First-principles data

At the ωB97M-V//ωB97X-D3(BJ) level, gaseous WOCl3(py) (name: trichlorooxo(pyridine)tungsten) (remark: not checked against measurements) shows an adiabatic ionisation energy of 7.57 eV. According to HSE06 on r2SCAN geometries, the metal atom (of those within 4 Å) whose 1s level changes most at interstitial H (charge +1) in non-crystalline In-Ga oxide of metal composition In:Ga = 1:2 (remark: such values missed their lab check; a learned potential made the glass; some sites include a lasting rearrangement of the glass) has a site-averaged magnitude of the ⁷¹Ga NMR quadrupolar coupling C_Q (21 such Ga sites) of 20.3 MHz, a min abs(C_Q) of ⁷¹Ga for 21 sites with Ga as that atom of 7.1 MHz, a largest absolute ⁷¹Ga NQCC (C_Q) across 21 sites where that atom is Ga of 35.0 MHz, a 1σ site-to-site scatter of the unsigned ⁷¹Ga quadrupole coupling C_Q (e²qQ/h) for 21 sites where the atom in question is Ga of 7.4 MHz, a mean ⁷¹Ga NQCC magnitude C_Q, averaged over the 11 sites bonded to 4 O of 18.6 MHz and a mean ⁷¹Ga NQCC magnitude C_Q, averaged over the 10 sites bonded to 5 O of 22.0 MHz.